1. *CH₂N → *CH₂ + *N over Pt(111): rev-vdW-DF2 (remark: this method missed its lab check) activation energy (Ea) relative to the adsorbed reactant state 1.80 eV
2. HfO2 in Pca21, Zr on Hf's site next to interstitial O, charge +1, spin 1/2, about C1 symmetry, nucleus: Zr with 8 O at 2.05 to 2.30 Å, part of the defect, 2.2 Å from the atom with the most spin: HSE06 (remark: this charge is never the stable one; the isotropic part is numerically unsure by about 3 MHz; the electron may be partly the host's own; the isotropic part lacks core polarization) A(⁹¹Zr) principal value (smallest in magnitude) 4.81 MHz, A(⁹¹Zr) principal value (middle in magnitude) 5.00 MHz, ⁹¹Zr hyperfine interaction tensor eigenvalue of greatest magnitude 5.99 MHz
3. melt-quenched amorphous InGaZnO₄ (quench rate 3 K/ps), Zn atom (neighbours O at 1.96, 2.02 and 2.03 Å; H at 1.61 Å; nearest metal Zn at 2.65 Å; 1.61 Å from the defect) at an O vacancy with one H 2.1 Å away (charge -1; as H on metal; the missing O was bonded to 2 In, 1 Ga and 1 Zn; the metals nearest to the vacant site are In at 1.3 Å, In at 2.1 Å, Ga at 2.3 Å, Zn at 2.7 Å and Ga at 3.4 Å): r2SCAN (remark: such values missed their lab check; a learned potential made the glass; metals trap two of the electrons, and in HSE06 such forms are almost never as stable as charge +1) ⁶⁷Zn NMR quadrupolar coupling parameter C_Q -14.4 MHz, asymmetry ηQ of the quadrupole coupling tensor 0.26
4. InAl₃P₄ in P-43m, iridium on the aluminum site, alloy with ordered site occupancies: r2SCAN with HSE06 band edges (remark: spin-orbit coupling matters here, and is left out; less sure for a partly filled d or f shell; the host's gap may be too narrow) charge-state transition level (2+/+) referenced to the VBM 0.38 eV, charge-state transition level (2+/+) under the CBM 2.02 eV, charge-state transition level (+/0) referenced to the VBM 0.95 eV, charge-state transition level (+/0) under the CBM 1.45 eV, charge-state transition level (0/-) referenced to the VBM 1.67 eV, charge-state transition level (0/-) under the CBM 0.73 eV
5. the reaction SiH2I2* → SiH2I* + I* on Si-terminated PtSi(011) (axes b < a < c) precovered with 15.8 Si per nm², 1.58 nm² cell: r2SCAN+rVV10//rev-vdW-DF2 (remark: not checked against measurements; the surface itself rearranges; the layer rearranges into a lower form than its reference; the search may have missed a lower arrangement of the layer) ΔEr (each adsorbed species calculated separately) -1.26 eV
6. cubic yttrium sesquioxide in Ia-3, fluorine–fluorine complex (F(O)–F(O)), charge -1, spin 1/2, about C1 symmetry, nucleus: F with 4 Y at 2.33 to 2.42 Å, 1 F at 2.49 Å and 4 O at 2.58 to 2.65 Å, part of the defect, 4.5 Å from the atom with the most spin: HSE06 (remark: in a test radical the isotropic part was over 25% off the all-electron value) ¹⁹F isotropic hyperfine interaction A_iso -0.01 MHz, ¹⁹F axial hyperfine parameter (A∥ − a_iso)/2 0.32 MHz
7. lone Pt adatom on stepped Pd(111) at the B step (triangular microfacet): transition-state theory on r2SCAN+rVV10 with PBEsol's prefactor (remark: this method missed its lab check on barriers; the adatom is metastable, as it's lower once it enters or rearranges the surface; the slab's magnetism may be an artefact; the prefactor is assumed, and may be tenfold off; only a scale, as the barrier is under 3 kT) Γex per path for step descent at 400 °C 1.2e+11 s⁻¹
8. BPSG with an atomic ratio B:P:Si = 3:2:14 (modeled as Si₂₈B₆P₄O₇₅), reaction P=O + HCl → P(Cl)-OH of one molecule with one P=O bond, at one 1.45 Å bond picked for a low transition state and for a low product, with the attacked P bonded to 4 O, and the double bond's O to 1 P, at the transition state: r2SCAN+rVV10 (remark: the glass is a bond-switching model) net Bader charge of the phosphorus atom under attack 3.61 e, Bader charge of the double-bond O -1.42 e, Bader charge on the Cl atom of the molecule -0.60 e, Bader charge of the transferred hydrogen 0.69 e
9. amorphous oxide of In and Ga in the atomic ratio 1:5, Ga atom (bonded to 5 O at 1.82 to 2.26 Å), quenched structure 7, no defects: r2SCAN (remark: such values missed their lab check; a learned potential made the glass) C_Q (e²qQ/h) of ⁷¹Ga 28.6 MHz, asymmetry ηQ of the quadrupole coupling tensor 0.24
10. Ni₅Al₃ in Cmmm, added Al atom, on the Ni sublattice, displacing the host Ni, axes chosen with a < b: r2SCAN + dilute-defect thermodynamics (remark: not checked against measurements; may not be converged with the cell's size; may depend on the cell's size) low-T effective defect formation energy, E_f^eff, for the on-stoichiometry crystal 4.17 eV
11. fluorinated (-111)-oriented slab of monoclinic ZrO₂ with 18.0 × 10¹⁴ fluorine atoms per cm², reaction Zr* + 4 F* + 3 C2H6(g) → Zr vacancy + ZrF(C2H5)3(g) + 3 HF(g) at a top Zr atom (originally bonded to 6 F; already out on the surface, 6.4 Å from its lattice site), on a reconstructed surface, cell area 1.33 nm²: r2SCAN+rVV10 (remark: this method missed its lab check on which materials etch; the last uptake includes an O atom's return to its site; the surface has many rebuilt forms, and lower ones may exist; the surface is metastable, as it has a lower form) overall reaction energy, normalised to the number of atoms removed 10.13 eV
12. molybdenum monophosphide (MoP) in P-6m2, potassium diffusing by the vacancy mechanism, Mo-site substitutional–vacancy pair, vacancy also on the Mo site: r2SCAN (remark: not checked against measurements; a structure wasn't relaxed in its final electronic state) solute–vacancy binding energy (positive = attractive) 0.42 eV